DFT results

According to ωB97M-V/SMD//B3LYP-D4, the second intermediate in the aqueous cleavage of the Si-Si bond of SiH3-SiH3 (a cluster model of silicon) by F⁻ (2 further explicit waters, etchant at 1 mol/L, associative path; at this point: with the bond broken and a new group on the center) has an intrinsic atomic orbital charge on the central Si of 1.08 e, an intrinsic atomic orbital charge on the leaving Si of -0.31 e and a Si-F Wiberg bond order (new bond) of 0.60.
According to r2SCAN meta-GGA, the 11 O atoms (those within 4 Å of the defect) at an O vacancy (charge +2; the missing O was bonded to 1 In and 2 Ga; nearest metals Ga at 1.8 Å, In at 2.4 Å, Ga at 2.7 Å, Ga at 3.2 Å and In at 3.6 Å) in In-Ga-Zn oxide (amorphous, 1:1:2 metal atomic ratio) (remark: not checked against measurements; a learned potential made the glass; without the cell's charged background, about 0.2 eV higher per unit of positive charge) has a mean initial-state O 1s binding-energy shift (relative to the same atoms without the defect) of 0.19 eV.